First-principles data

formula & system & method & remark & increase in I$_{IR}$ per cell, reported as one line of the same peak amplitude [km/mol] \\
\hline
Si(100)-(2×1) with the dangling bond of each dimer atom saturated by H & gain peak (mostly the Si-H stretch of SiH bonded to three Si) in the infrared difference spectrum (after less before, reacting groups only, field normal to the surface, 20 cm-1 line width) of the step Si-H* + MoCl5 → Si-MoCl4* + HCl, 1.2 nm² supercell & r²SCAN+rVV10 & not checked against measurements; this method's intensities are noisy on Si and Ge, and weak ones by twofold or more; the product may have lower forms & 14 \\
α-cristobalite SiO$_{2}$(101) slab bearing 4.9 NH$_{2}$ per square nanometer of surface & gain peak (mostly the umbrella of CH3 bonded to Si) in the infrared difference spectrum (after less before, reacting groups only, field normal to the surface, 20 cm-1 line width) of the step N-H* + SiMe3(NMe2) → N-SiMe3* + HNMe2, 1.6 nm² supercell & r²SCAN+rVV10 & not checked against measurements; one of several forms of this termination; the product may have lower forms & 23 \\
bare ($\bar{1}$11) surface of monoclinic HfO$_{2}$ & gain peak (mostly the antisymmetric C-H stretch of CH3 bonded to Si) in the infrared difference spectrum (after less before, reacting groups only, field normal to the surface, 20 cm-1 line width) of the step SiMe3(NMe2) → SiMe3* + NMe2*, 1.3 nm² supercell & r²SCAN+rVV10 & not checked against measurements; the product may have lower forms & 19 \\
hydroxyl-covered (0001) face of alpha-Al$_{2}$O$_{3}$ with 15.3 bridged OH groups/nm² & gain peak (mostly the O-H stretch of weakly hydrogen-bonded OH bonded to two Al; the lower in wavenumber of 2 such) in the infrared difference spectrum (after less before, reacting groups only, field normal to the surface, 20 cm-1 line width) of the step O-H* + SiMe3(NMe2) → O-SiMe3* + HNMe2, 1.4 nm² supercell & r²SCAN+rVV10 & not checked against measurements; the product may have lower forms & 34 \\